DFT results

RPBE//rev-vdW-DF2 predicts that CH<sub>2</sub>C(CH<sub>2</sub>)O* on Pt(111) (remark: the same calculation in rev-vdW-DF2 missed its lab check) has a ΔE<sub>f</sub> (vs. CH<sub>4</sub>(g), H<sub>2</sub>O(g), H<sub>2</sub>(g)) of 4.18 eV.
LAK on r²SCAN geometries predicts that an O atom (bonded to 3 In and 1 Zn; 3.77 Å from the defect) at interstitial H (charge -1; as a hydroxyl; nearest metals Zn at 2.3 Å, In at 2.5 Å, In at 2.6 Å, In at 2.8 Å and In at 2.8 Å) in amorphous indium zinc oxide with an atomic In:Zn ratio of 1:1 (remark: such values missed their lab check; a learned potential made the glass; metals trap two of the electrons, and in HSE06 such forms are almost never as stable as charge +1; includes a lasting rearrangement of the glass; the sign means little, as η is near 1) has a nuclear quadrupole coupling constant C_Q of ¹⁷O of 1.26 MHz.
ωB97X-D3(BJ) predicts that gaseous PtOCl (name: chlorooxoplatinum) (remark: a ground state's spin is unsure) has a stockholder (Hirshfeld) charge on Pt of 0.38 e, a stockholder (Hirshfeld) charge on O of -0.21 e, a stockholder (Hirshfeld) charge on Cl of -0.17 e, a Hirshfeld spin population on the Pt atom of 0.33, a Hirshfeld spin population on the O atom of 0.67 and a Hirshfeld spin population on the Cl atom of 0.01.
PW6B95-D3(BJ)//ωB97X-D3(BJ) gives the product complex of the gas-phase protolysis NiCp2 + HCl → NiCpCl + CpH (triplet) (remark: not checked against measurements) a 298 K enthalpy referenced to the isolated reactants of -18.6 kJ/mol.
HSE06 ΔSCF on r²SCAN+rVV10 geometries gives a Si atom (bonded to 3 O and C, and to O of the surface) of intact adsorbed Si(nPr)(OMe)3 on monoclinic HfO<sub>2</sub>(-111) hydroxylated to 2.3 bridged and 2.3 terminal OH groups/nm² (coverage 0.76 per nm²) (remark: not checked against measurements) a core-level Si 2p3/2 binding-energy shift (relative to Si bonded to 3 O and C in gaseous Si(nPr)(OMe)3) of -0.03 eV.
LC-ωPBE-D3(BJ)/SMD//B3LYP-D4 predicts that water attack on a Si(OH)<sub>2</sub>F-CH<sub>2</sub>SiH<sub>3</sub> cluster representing SiC or SiCO with Si–C bond rupture in aqueous medium (3 further explicit waters, in pure water, associative path) (remark: this method missed its lab check) has a G<sub>rel</sub> of the reactant complex (RC) at 25 °C, with the infinitely separated reactants set to zero of 11.3 kJ/mol, a Gibbs energy of the addition intermediate at 25 °C measured from the isolated reactants of 81.9 kJ/mol, a free energy of the second transition state (Si–C bond breaking, 3 hydrogen transfers) with respect to the isolated reactants at 25 °C of 171.5 kJ/mol and a ΔG of the product complex vs. separated reactants (25 °C) of -59.0 kJ/mol.
r²SCAN-D4/SMD//B3LYP-D4 predicts that the aqueous SiF<sub>3</sub>-GeH<sub>3</sub> + HF reaction (Si–Ge cleavage, SiGe cluster model) (3 further explicit waters, etchant at 1 mol/L, associative path) (remark: this method missed its lab check) has a G<sub>rel</sub> of the reactant complex (RC) at 25 °C, with the infinitely separated reactants set to zero of 30.8 kJ/mol, a ΔG‡(TS1) relative to separated reactants (Si–F formation + 2 H transfers, 25 °C) of 30.0 kJ/mol, a relative free energy ΔG of the adduct IM1 at 25 °C (separated reactants taken as zero) of 3.4 kJ/mol, a Gibbs energy of the Si–Ge cleavage transition state (TS2) at 25 °C measured from the reactants at infinite separation of 77.9 kJ/mol, a relative Gibbs energy ΔG of INT2 (bond cleaved, incoming group bound to the central atom, 25 °C, separated reactants as zero) of 59.6 kJ/mol and a G(TS3) − G(separated reactants) at 25 °C for forming the Si–O bond with 2 H transfers of 62.8 kJ/mol.
PBEsol on r²SCAN geometries predicts that Co on Al's site in Al3Sc in Pm-3m (rich limits set by the pure elements or spontaneous vacancies, ignoring other compounds) (remark: not checked against measurements) has an E<sub>sol</sub>(Co), Al-rich, μ_Co = E<sub>bulk</sub>(Co) of 0.11 eV and an E<sub>sol</sub>(Co), Sc-rich, μ_Co = E<sub>bulk</sub>(Co) of -0.52 eV.